First-principles data

bare W(110), reaction Mo(NtBu)2(NMe2)2 → Mo(NtBu)2(NMe2)* + NMe2* (Mo(NtBu)2(NMe2)2 = bis(tert-butylimido)bis(dimethylamido)molybdenum) at a full inhibitor layer of butylphosphonic acid (bound by BuPO3H2 → PC4H10O3* + ½ H2; 5.4 per nm²), less one molecule per cell,, 1.48 nm² cell | r2SCAN+rVV10 (remark: not checked against measurements; from a constrained structure, not a true saddle; its electronic state is in doubt; the inhibitors move aside, over an unknown barrier; the reference layer relaxed to a lower form) | transition-state energy (relative to the separated reactants): 8.83 eV | activation barrier (from the adsorbed state): 9.52 eV | shift of the transition-state energy by the inhibitor (inhibited less uninhibited surface, each at its best site): 14.27 eV
HfO2 + 12.5 at.% Ti (cation basis), orthorhombic Pbca, antipolar, 0 GPa, Hf28Ti4O64 quasirandom supercell, single configuration | HSE06 on r2SCAN+rVV10 geometries (remark: not checked against measurements) | calculated band gap (counting any defect levels): 4.61 eV
Cl on Se's site in free-standing monolayer SnSe (puckered) | HSE06 (remark: such sites, shapes and spins missed their lab check) | net spin moment (charge +1): 0.0 μB | distance from the Cl atom to its nearest neighbour, Sn (charge +1): 2.58 Å | Bader charge of the Cl atom (charge +1): -0.72 e | net spin moment (charge -1): 0.0 μB | distance from the Cl atom to its nearest neighbour, Sn (charge -1): 2.54 Å | Bader charge of the Cl atom (charge -1): -0.72 e
bond-breaking step RuO2* → RuO* + O* on oxygen-precovered ruthenium (0001), 3.9 O nm⁻², slab cell with a surface area of 1.02 nm² | rev-vdW-DF2 (remark: this method missed its lab check on clean surfaces' barriers; the layer rearranges into a higher form than its reference, and a lower one may exist; any barrier to entering the layer is left out) | energy of the transition state relative to the gas-phase reactant: -3.85 eV
4H-SiC (space group P63mc), Rh on Si's site, on the 2b site with 4 C neighbours at a mean 1.89 Å | r2SCAN with HSE06 band edges | highest stable charge: 1 e | lowest stable charge: -2 e
gas-phase reaction RhCp(CO)(PH3) → RhCp(PH3) + CO | PBE0-D3(BJ) (remark: not checked against measurements; a species has a lower, rearranged form) | bond dissociation enthalpy at 298 K: 245.2 kJ/mol | reaction entropy at 298 K and 1 bar: 168 J/(mol K)
InGaZnO4 with an amorphous structure, O atom (bonded to 1 In and 2 Ga; 3.68 Å from the defect) at interstitial H (charge +1; as a hydroxyl; nearest metals Ga at 2.6 Å, In at 2.6 Å, Zn at 2.6 Å, Zn at 2.9 Å and Ga at 3.2 Å) | LAK on r2SCAN geometries (remark: such values missed their lab check; a learned potential made the glass; includes a lasting rearrangement of the glass) | quadrupole coupling C_Q of ¹⁷O: 4.88 MHz
gaseous Se(tBu)Cl⁺, doublet, cation of: (tert-butyl)chloroselenium | ωB97X-D3(BJ) | Se-C distance (center to ligand): 1.975 Å | Se-Cl distance: 2.069 Å | C-Se-Cl angle: 103 degrees
the gas-phase reaction AlH2(NHtBu) → AlH2 + NHtBu | ωB97M-V//PBE0-D3(BJ) (remark: not checked against measurements) | bond dissociation enthalpy at 298 K: 435.1 kJ/mol | Gibbs energy of reaction at 298 K and 1 bar: 383 kJ/mol | Gibbs energy of reaction at 500 K and 1 bar: 346 kJ/mol | Gibbs energy of reaction at 700 K and 1 bar: 310 kJ/mol
beta-Si3N4, C incorporated on the N sublattice adjacent to H in an interstitial position, charge -1, spin 1/2, on the N site with 3 Si at a mean 1.74 Å, about Cs symmetry, nucleus: Si with 4 N at 1.71 to 1.73 Å, 3.11 Å from the atom with the most spin, mean of 2 alike | DD-PBE0 on HSE06 geometries (remark: this charge is never the stable one; the isotropic part lacks core polarization) | isotropic ²⁹Si hyperfine coupling a: -89.5 MHz | axial ²⁹Si hyperfine coupling b (A∥ = a + 2b): -3.97 MHz
Cu(100) with 0.25 ML of adsorbed C | r2SCAN+rVV10 (remark: the added element's arrangement is assumed) | d-band centre of top-layer Cu relative to the Fermi level: -3.12 eV
gas-phase ion-pair dissociation e⁻ + BH2F → BH2⁺ + F⁻ + e⁻ | r2SCAN-D4//ωB97X-D3(BJ) (remark: not checked against measurements) | thermochemical threshold energy at 0 K: 12.37 eV
amorphous SiO2 with 4.1 OH/nm², reaction O-H* + Hf(NMe2)4 → O-Hf(NMe2)3* + HNMe2 (Hf(NMe2)4 = tetrakis(dimethylamido)hafnium) at a full inhibitor layer of benzotriazole (bound by benzotriazole + OH* → C6H4N3* + H2O; 2.1 per nm²), cell footprint 1.45 nm², gas pressure set to 10 Pa | transition-state theory on rev-vdW-DF2//r2SCAN+rVV10 (remark: not checked against measurements; one patch of a glass that a learned potential made; the slab has a lower form; with estimated vibrations) | log10 of the net rate per site in s⁻¹, ignoring competing reactions (150 °C): -5.2 | log10 of the net rate per site in s⁻¹, ignoring competing reactions (250 °C): -5.1 | log10 of the net rate per site in s⁻¹, ignoring competing reactions (350 °C): -5.0
gas-phase reaction AlCl2(NEt2) → AlCl2 + NEt2 | a collision-limit estimate on r2SCAN-D4//PBE0-D3(BJ) (remark: not checked against measurements) | log10 of an upper bound on the high-pressure rate constant in s⁻¹ (200 °C): -19.3 | log10 of an upper bound on the high-pressure rate constant in s⁻¹ (300 °C): -12.5 | log10 of an upper bound on the high-pressure rate constant in s⁻¹ (400 °C): -7.7
CoSi2 thermal ALD with alternating CoCl2 and Si2H6 pulses, CoCl2 first, on Si-terminated CoSi2(111), doses: 10 Pa for 2 s then 100 Pa for 10 s, with 5 s purges | a mean-field microkinetic model on rev-vdW-DF2 (worse than guessing on published processes) (remark: this model missed its lab check; growth from the precursor alone may be false; some by-products' volatility is assumed; saturation is unsure, as dense layers rebuild the surface; the precursor would condense; the film may be impure; a dose's limit may be the assumed depth at some temperatures) | highest temperature of the ALD window (scanned from 50 to 400 °C): 250 °C
amorphous indium-gallium oxide (3:1 In:Ga), O atom (bonded to 4 In; 3.02 Å from the defect) at an O vacancy holding two H (charge +2; as one H on metal and a hydroxyl; the missing O was bonded to 3 In; nearest metals In at 1.8 Å, In at 2.2 Å, In at 2.3 Å, In at 3.7 Å and In at 3.7 Å) | LAK on r2SCAN geometries (remark: such values missed their lab check; a learned potential made the glass) | quadrupole coupling C_Q of ¹⁷O: -1.84 MHz